Simulation summary

1. Ni15 Si4 Ti1 in No. 123: r2SCAN g(EF) 0.48 per eV per atom
2. YCu6In6 in Immm: r2SCAN λ_dip (reflectance) 670 nm, reflectance at the dip 58 %
3. Be1 Cl6 Ge1 Rb2 in No. 160: r²SCAN+rVV10 shifted to the HSE06 gap RI at 589 nm (polarization ⊥ c) 1.78, nc(589 nm) 1.73
4. Bi3AlMo2O12 in C2/c: r2SCAN Pugh's ductility index (B/G) 2.05, longitudinal sound velocity vL 4.47 km/s, vt 2.43 km/s, mean sound velocity vm 2.71 km/s, Debye temperature 338 K, κ_min 0.91 W/m·K
5. Pt5 Ti3 in No. 69: r2SCAN N(EF) including spin-orbit coupling 0.47 per eV per atom, E_coh (SOC) 5.90 eV/atom
6. Ce1 O2 S1 Y1 in No. 156: HSE06 calculated Eg 2.67 eV
7. Ti4AgIn3 in I4/mmm: r2SCAN distance between the nearest silver and indium atoms 2.94 Å, minimum In–In interatomic distance 2.94 Å, minimum Ti–Ti interatomic distance 2.94 Å
8. Fr2 S4 Si1 in No. 12: r²SCAN+rVV10 effective mass of electrons 2.20 m₀
9. CsTl3Cl4 in Cmmm: r²SCAN+rVV10 b-axis hole mass mh,b 0.54 m₀, hole mass parallel to the c-axis 0.55 m₀, hole eff. mass (a direction) 0.56 m₀
10. Cs1 Mo2 O8 Sc1 in No. 164: r2SCAN electron eff. mass (ab plane) 1.0 m₀, effective mass of electrons along the crystallographic c axis 4.5 m₀
11. K1 Lu1 O7 P2 in No. 14: r²SCAN shifted to the HSE06 gap direct optical absorption onset E_onset at 1 μm⁻¹ 7.75 eV, calculated onset energy in excess of the band gap Eg 0.82 eV, direct optical absorption onset E_onset at 10 μm⁻¹ 8.72 eV, 589 nm absorption coefficient due to k-conserving transitions 0.00 per μm, limiting efficiency of a 0.5-micrometre-thick solar cell based on the direct absorption spectrum 0.0 %
12. Zr2CrRh in P4/mmm: r2SCAN absorption cross section per particle volume (C_abs/V) for a small sphere immersed in water, 400 to 700 nm 14 μm²/μm³, absorption cross section per particle volume (C_abs/V) for a small sphere immersed in water, 700 to 1350 nm 3.9 μm²/μm³
13. C4H4ClN3 in No. 14: HSE06 calculated direct band gap 3.42 eV, calculated band gap with SOC 3.42 eV
14. Mg4AgIn3 in P4/mmm: r2SCAN silver 4d density of states at the Fermi energy per eV per silver atom 0.028, indium 5s density of states at the Fermi energy per eV per indium atom 0.12, indium 5p density of states at the Fermi energy per eV per indium atom 0.42
15. Ti2W2Mn in I4/mmm: r2SCAN mean atomic volume 15.5 Å3/atom
16. Al1 Cu2 O4 Sc1 in No. 164: r2SCAN effective hole mass parallel to the ab plane 1.9 m₀, hole mass parallel to the c-axis 10 m₀